Simulation summary

## Si-I, As diffusing interstitially, path: the lowest for long-range travel, charge -1
HSE06 hybrid DFT results
remark: the same calculation in r2SCAN missed its lab check
migration volume (positive if pressure raises the barrier): 1.0 Å³
slope of the migration barrier with tensile biaxial strain in the (001) plane (minimum over orientations): -110 meV/%
slope of the migration barrier with tensile biaxial strain in the (001) plane (maximum over orientations): 198 meV/%
slope of the migration barrier with tensile strain under uniaxial stress along [110] (minimum over orientations): -56 meV/%
slope of the migration barrier with tensile strain under uniaxial stress along [110] (maximum over orientations): 111 meV/%